Simulation summary

Pd5Fe3 [Pm, monoclinic]; MACE-MPA-0 (machine-learned potential); average volume per atom: 14 A^3/atom
AlTiI6 [R3, rhombohedral], constrained to the TiCrI6 lattice; LDA; maximum local spin moment: 0.911 Bohr magnetons
SnFe2V [I4/mmm, tetragonal]; SevenNet-l3i5 (machine-learned potential) (remark: doubtful); E_form: 0.0 eV per atom
orthorhombic Ba2SiO4, P = 8 GPa; PBEsol; distance from barium to the furthest atom in its first coordination sphere: 2.782 Å; volumetric change: -7.916 %